Computed values

Within LDA, tetragonal Cs$_2$AlF$_5$ (space group P4/mmm, #123) is found to have a lowest optical phonon at the zone centre (negative if imaginary) of 67.23 cm⁻¹.
Ti2Cd (space group I4/mmm) (on the lattice of Ti2Zn) was studied in HSE06, where its lowest optical phonon at the zone centre (negative if imaginary) equals 192.3 cm⁻¹.
GeSiO4 (space group Cmmm) was studied in rigid-ion Morse (force field), where its lowest optical phonon at the zone centre (negative if imaginary) equals 189.2 cm⁻¹.
RuPSe (space group P21/c) was studied in r2SCAN, where its lowest optical phonon at the zone centre (negative if imaginary) equals 137.6 cm⁻¹.
orthorhombic HfTiCoNi (space group Amm2, #38) was studied in PBEsol, where its lowest optical phonon at the zone centre (negative if imaginary) equals 110.6 cm⁻¹.
Within MACE-MPA-0 (machine-learned potential), tetragonal SrGaN (space group P4/nmm, #129) is found to have a lowest optical phonon at the zone centre (negative if imaginary) of 65.52 cm⁻¹.
Within rVV10, hexagonal Sb2Te (space group P-3m1) (+3% biaxial strain in the (0001) plane, other dimensions held) is found to have a lowest optical phonon at the zone centre (negative if imaginary) of 20.29 cm⁻¹.
tetragonal CdSiP$_2$ (space group I-42d, #122) (+2.4% uniaxial strain along [110]) was studied in r2SCAN, where its lowest optical phonon at the zone centre (negative if imaginary) equals 69.00 cm⁻¹, its mean electronic relative permittivity equals 9.651 and its long-wavelength refractive index (mean over directions) equals 3.107. Measurements on unstrained CdSiP2 (I-42d) find a refractive index of 3.379 (at 632.8 nm, along c, 300 K).